AuSbSe [C2/m, no. 12], 6 GPa
functional: hybrid DFT (HSE06)
computed band gap E<sub>g</sub>: 0.00 eV

AsSeF [P2<sub>1</sub>, no. 4]
functional: HISS
computed band gap E<sub>g</sub>: 2.52 eV

Al<sub>3</sub>InSbAs<sub>3</sub> [Pmm2, no. 25]
functional: evGW0@r2SCAN
computed band gap E<sub>g</sub>: 1.70 eV

SnNiFe<sub>2</sub> [P4/mmm, no. 123]
functional: HISS
computed band gap E<sub>g</sub>: 0.00 eV

MnMgSe<sub>2</sub> [P-4m2, no. 115], 1.5 GPa
functional: GW (G0W0 from HSE06)
computed band gap E<sub>g</sub>: 3.14 eV

RbIBr<sub>2</sub> [R-3m, no. 166]
functional: r2SCANh+SOC
computed band gap E<sub>g</sub>: 2.72 eV

GaSc<sub>5</sub>Te<sub>4</sub> [I4/m, no. 87], 0.5 GPa
functional: PBEsol+SOC
computed band gap E<sub>g</sub>: 0.00 eV

BSb [P4<sub>2</sub>/mnm, no. 136]
functional: r2SCAN+D3(BJ)
computed band gap E<sub>g</sub>: 0.76 eV

Hf2PdN [Cmcm]
functional: DFT (PBEsol)
computed band gap E<sub>g</sub>: 0.00 eV

Cd<sub>3</sub>PbTe<sub>4</sub> [R3m, no. 160]
functional: SCAN+rVV10
computed band gap E<sub>g</sub>: 1.10 eV

CuP<sub>2</sub>MoSe<sub>6</sub> [C2, no. 5]
functional: B3PW91
computed band gap E<sub>g</sub>: 1.50 eV

C<sub>30</sub>H<sub>18</sub> [P2<sub>1</sub>/c, no. 14], 2 GPa
functional: MS1
computed band gap E<sub>g</sub>: 2.52 eV